With PBEsol, we obtain for a neutral Sn vacancy in SnHfO4 in Cmmm (24-atom cell, from the pure elements) a formation energy of 12.18 eV.
With SevenNet-l3i5 (machine-learned potential), we obtain for Li_Be^{0} in LiBeIrCu intermetallic in #216 (32-atom supercell, elemental reference states) a formation energy of 1.21 eV.
Calculations on a neutral Mg interstitial in MgCl2 in P42/mnm (under -1% of biaxial strain in the (001) plane, 24-atom cell, Mg-rich) with PW91 (remark: doubtful: it includes the strain energy of another functional's geometry) yield a formation energy of 2.82 eV.
Calculations on H_i^{0} in ordered W0.25Mo0.75Te2 in #25 (24-atom supercell, elemental reference states) with PET-OMat-S (machine-learned potential) (remark: doubtful: it includes the strain energy of another functional's geometry) yield a formation energy of 0.33 eV.